Calculated properties

Formula; System; Theory; Remark; Result
(101) surface of α-cristobalite SiO2 with 4.9 Q³ silanols per nm²; "reaction O-GaCl2* + H2O → O-GaCl(OH)* + HCl (co-reactant's ligand exchange; following O-H* + GaCl3 → O-GaCl2* + HCl; the grafted Ga is bonded to one O and one OH of the surface), cell area 1.63 nm²"; r²SCAN+rVV10; -; "energy of the slab's highest occupied state with respect to vacuum after reaction and desorption of any gaseous byproduct -8.04 eV; slab ε_LUMO referenced to the vacuum level (after the step, any evolved gas removed) -1.85 eV; change in outward dipole moment per cell from the pre-reaction to the post-reaction surface (any gaseous product removed) 0.31 e Å"
hydroxylated Al2O3(0001) of the α phase, with 15.3 bridging OH groups per nm²; "reaction O-H* + O-Sn(OH)3* → (O)2Sn(OH)2* + H2O (condensation; following O-H* + SnCl4 → O-SnCl3* + HCl and then O-SnCl3* + H2O → O-SnCl2(OH)* + HCl and then O-SnCl2(OH)* + H2O → O-SnCl(OH)2* + HCl and then O-SnCl(OH)2* + H2O → O-Sn(OH)3* + HCl; the grafted Sn is bonded to one O and two OH of the surface), cell area 1.37 nm²"; r²SCAN+rVV10; -; "vacuum-referenced highest occupied level of the unreacted slab -5.94 eV; lowest unoccupied energy level of the starting slab with respect to vacuum -1.13 eV; outward dipole moment of the cell at the transition state relative to the unreacted surface -0.01 e Å"
Ge(100)-(2×1), with one OH and one H on each dimer, and every OH on the same side of the row; etch step (*Ge)2(*GeH)Ge(OH) + HF(g) + H2O(g) → (*Ge)(*GeH)GeF(OH) + *GeH + H2O(g) (HF breaking the Ge-Ge back bond, with H2O as the proton's relay), at the Ge that starts bonded to O at 1.80, Ge at 2.44, Ge at 2.45 and Ge at 2.52 Å, whose 2.44 Å bond breaks, 1.28 nm² cell; r²SCAN+rVV10; its k-points omit Γ, so the gap may be too wide; "vacuum-aligned HOMO level of the starting slab -5.08 eV; pre-reaction lowest unoccupied energy level of the slab with respect to vacuum -3.68 eV; E_HOMO − E_vac of the slab (after the step, any gaseous product desorbed) -5.43 eV"
hydroxylated monoclinic ZrO2(-111) surface bearing 4.5 bridging OH per nm²; reaction O-H* + AlMe2(OiPr) → O-AlMe(OiPr)* + CH4 (first ligand exchange), cell area 1.33 nm²; r²SCAN+rVV10; -; "vacuum-referenced highest occupied level of the unreacted slab -6.53 eV; lowest unoccupied energy level of the starting slab with respect to vacuum -2.10 eV; outward dipole moment of the cell at the transition state relative to the unreacted surface -0.06 e Å"
Si(100)(2×1) with two Cl atoms per dimer (one on each Si); "etch step (*O)2(*SiCl)SiCl → the surface without it + SiCl2(g) (SiCl2 leaving, with its neighbour's Cl; O inserted in two of its back bonds), cell area 1.18 nm²"; r²SCAN+rVV10; its k-points omit Γ, so the gap may be too wide; "vacuum-aligned HOMO level of the starting slab -6.19 eV; pre-reaction lowest unoccupied energy level of the slab with respect to vacuum -4.60 eV"
Cl/Si0.5Ge0.5(100)-(2×1) at a coverage of one Cl on each dimer atom; "etch step (*Ge)2GeCl2 → the surface without it + GeCl2(g) (GeCl2 leaving; once the site has reacted with 1 HCl), at the Ge that starts bonded to Cl at 2.17, Cl at 2.18, Ge at 2.45 and Ge at 2.46 Å, whose 2.45 Å bond breaks, whose 2.46 Å bond breaks, 1.22 nm² cell"; r²SCAN+rVV10; "includes the strain of a crowded layer; its k-points omit Γ, so the gap may be too wide; one random arrangement of the alloy"; "vacuum-aligned HOMO level of the starting slab -6.32 eV; pre-reaction lowest unoccupied energy level of the slab with respect to vacuum -4.81 eV; E_HOMO − E_vac of the slab (after the step, any gaseous product desorbed) -6.30 eV; position of the slab's lowest empty electronic level after the step and loss of any gaseous product (vacuum level set to zero) -5.68 eV"
m-HfO2(-111) surface, adsorbate-free; "reaction InMe2* → InMe* + Me* (further dissociation; following InMe3 → InMe2* + Me*; the grafted In is bonded to two O of the surface), cell area 1.31 nm²"; r²SCAN+rVV10; -; "vacuum-referenced highest occupied level of the unreacted slab -5.53 eV; lowest unoccupied energy level of the starting slab with respect to vacuum -2.23 eV; outward dipole moment of the cell at the transition state relative to the unreacted surface 0.35 e Å"
adsorbate-free AlAs(001)-c(4×4)β; reaction H2S(g) → SH* + H* (dissociative adsorption) at the two atoms of one dimer (bare As and bare As), block-centre dimer, cell 1.28 nm²; r²SCAN+rVV10; its k-points omit Γ, so the gap may be too wide; "vacuum-referenced highest occupied level of the unreacted slab -5.33 eV; lowest unoccupied energy level of the starting slab with respect to vacuum -4.15 eV"